{"compound": "RbLi4NbO5", "space_group": "P-1", "method": "r2SCAN", "theoretical smallest direct gap [eV]": 4.52}
{"compound": "Yb2InBr5", "space_group": "I4/mcm", "method": "HSE06", "theoretical smallest direct gap [eV]": 2.57}
{"compound": "ordered Ba0.5Sr0.5BiO3", "space_group": "No. 8", "method": "HSE06", "theoretical smallest direct gap [eV]": 2.08, "ρ [g cm⁻³]": 7.68, "decomposition energy ΔE_d (compound minus competing phases) [meV per atom]": 20}
{"compound": "Zr2OSe3", "space_group": "No. 11", "method": "HSE06", "theoretical smallest direct gap [eV]": 1.92}
{"compound": "sodium tetrafluoroferrate", "space_group": "No. 36", "method": "HSE06", "theoretical smallest direct gap [eV]": 5.21}
{"compound": "Li4Ti3O8", "space_group": "No. 12", "method": "r²SCANh", "theoretical smallest direct gap [eV]": 3.62, "ρ [g cm⁻³]": 3.51, "decomposition energy ΔE_d (compound minus competing phases) [meV per atom]": 68}
{"compound": "ErBi2O4Cl", "space_group": "No. 123", "method": "HSE06", "remark": "4f levels left out", "theoretical smallest direct gap [eV]": 2.75}
{"compound": "lithium fluoride", "space_group": "No. 187", "method": "HSE06", "theoretical smallest direct gap [eV]": 11.35, "ρ [g cm⁻³]": 2.66, "decomposition energy ΔE_d (compound minus competing phases) [meV per atom]": 30, "experiment": "LiF (Fm-3m): density = 2.646 g/cm³ (single crystal, extrapolated to 0 K); LiF (rock-salt, Fm-3m): band gap = 14.0 eV (approximate)"}